Calculated properties

r2SCAN+rVV10 run on c-boron phosphide finished: longitudinal speed of sound = 11.6 km/s, transverse speed of sound = 7.64 km/s, Debye temperature = 1096 K [measured: Debye temperature = 980 K (sphalerite, approximate)]